Computed values

At the rev-vdW-DF2 level, a sheet of MnOF [Pnma] (number of layers: 2) shows a net magnetic moment μ of 1.3 μB/atom.

According to r²SCAN, the (110) surface of Cs3CoF6 [Fm-3m] (10.2 Å film) (remark: not the ground state; doubtful: the run may have ended in a false, metastable or unconverged electronic or spin state) has a net magnetic moment μ of 0.4 μB/atom.

At the optB88-vdW level, a (100)-oriented Ti2V2CN surface [C2/m] (thickness t = 10.2 Å) shows a net magnetic moment μ of 0.1 μB/atom.

According to PBE, CoPd3N [P4/mmm] has a net magnetic moment μ of 0.3 μB/atom.

At the PBEsol level, a (11-20)-oriented GdZnSi surface [P-6m2] (thickness t = 6.1 Å) shows a net magnetic moment μ of 2.4 μB/atom.

Experiment gives Tb (P63/mmc) a saturation moment per atom of 9.25 μB. According to LDA, hcp elemental terbium [P6_3/mmc] has a net magnetic moment μ of 5.9 μB/atom.

At the RPBE level, a (111)-oriented fcc cobalt metal surface (thickness t = 10.0 Å) shows a net magnetic moment μ of 1.7 μB/atom.

According to PBE, the (110) surface of Heusler Ni2MnSn [Fm-3m] (4.3 Å film) has a net magnetic moment μ of 1.1 μB/atom.

At the LDA level, a (100)-oriented zirconium cobalt trihydride surface [Cmcm] (thickness t = 3.5 Å) shows a net magnetic moment μ of 0.2 μB/atom.

According to r²SCAN+rVV10, a sheet of FeI2 [P-3m1] (4 layers) has a net magnetic moment μ of 1.3 μB/atom.

According to PBE, a (001)-oriented FeCoNi surface [P2/m] (thickness t = 18.4 Å) has a net magnetic moment μ of 1.7 μB/atom.

At the PBEsol level, Nb6Fe7 [R-3m] shows a net magnetic moment μ of 0.5 μB/atom.

At the PBE level, a (10-10)-oriented cobalt digermanide surface [P-3m1] (thickness t = 7.9 Å) (remark: doubtful) shows a net magnetic moment μ of 0.2 μB/atom.

According to r²SCAN, MnSeO4 [Cmcm] has a net magnetic moment μ of 0.8 μB/atom.

At the PBE level, L10 PdNi shows a net magnetic moment μ of 0.5 μB/atom.

At the vdW-DF-C09 level, a (0001)-oriented hcp nickel surface (thickness t = 8.0 Å) shows a net magnetic moment μ of 0.7 μB/atom.

According to PBEsol, the (100) surface of Ni2Au [C2/m] (19.6 Å film) has a net magnetic moment μ of 0.4 μB/atom.

According to PBE+rVV10L, YMoSe3 [P3m1] has a net magnetic moment μ of 0.2 μB/atom.

According to HSEsol, a sheet of NiSnBr6 [R3] (number of layers: 2) has a net magnetic moment μ of 0.2 μB/atom.

According to PBEsol, a (100)-oriented TiNbO4 surface [I-4m2] (thickness t = 5.9 Å) has a net magnetic moment μ of 0.0 μB/atom.

At the LDA level, the (100) surface of YMnAl [P4/nmm] (8.4 Å film) shows a net magnetic moment μ of 0.8 μB/atom.

At the PBE level, the (100) surface of La2NiS4 [I4/mmm] (11.7 Å film) shows a net magnetic moment μ of 0.1 μB/atom.

At the r²SCAN level, the (100) surface of VRh2Sn [I4/mmm] (6.0 Å film) shows a net magnetic moment μ of 0.5 μB/atom.

According to PBEsol, ZnMn2Se4 [Fd-3m] has a net magnetic moment μ of 1.1 μB/atom.

According to WC, MnCoGe2 [P6/mmm] has a net magnetic moment μ of 0.4 μB/atom.

At the PBE level, Mn3Co3AsP2 [P-62m] shows a net magnetic moment μ of 1.0 μB/atom.

According to PBEsol, TiMnZnPb [Pmm2] has a net magnetic moment μ of 0.7 μB/atom.

At the rev-vdW-DF2 level, CdI2-type vanadium(IV) telluride shows a net magnetic moment μ of 0.3 μB/atom.

At the LDA level, a (010) film of TiAl2 (about 12 Å thick, with Co for the outermost Al) shows a net magnetic moment μ of 0.0 μB/atom.

According to LDA, a (10-10)-oriented CoAg surface [R-3m] (thickness t = 3.9 Å) has a net magnetic moment μ of 0.9 μB/atom.

At the PBEsol level, a (111)-oriented L12 Pd3Fe surface (thickness t = 4.4 Å) shows a net magnetic moment μ of 1.0 μB/atom.

According to PBEsol, a (110)-oriented Fe2CoNiB2 surface [Fmm2] (thickness t = 7.1 Å) has a net magnetic moment μ of 0.9 μB/atom.